Simulation summary

According to DFT-r2SCAN, an O atom (bonded to 2 In and 2 Zn; 2.73 Å from the defect) at an O vacancy holding two H (charge +2; as one H on metal and a hydroxyl; the missing O was bonded to 1 In and 3 Zn; nearest metals Zn at 1.9 Å, In at 1.9 Å, Zn at 2.0 Å, Zn at 3.1 Å and Zn at 3.2 Å) in amorphous InGaZnO4 of low density (4.75 g/cm³) (remark: such values missed their lab check; a learned potential made the glass) has a NQCC C_Q for ¹⁷O of 2.34 MHz and an EFG asymmetry parameter η of 0.82.